Calculated properties

Calculations on Sr3NF3 (P21/m) with HSE06 hybrid DFT yield an average Sr-site bond length (first coordination sphere) of 2.583 Å. Calculations on Sr2OTe (P4/nmm) (on the lattice of Ba2OTe) with r2SCAN meta-GGA yield an average Sr-site bond length (first coordination sphere) of 2.601 Å.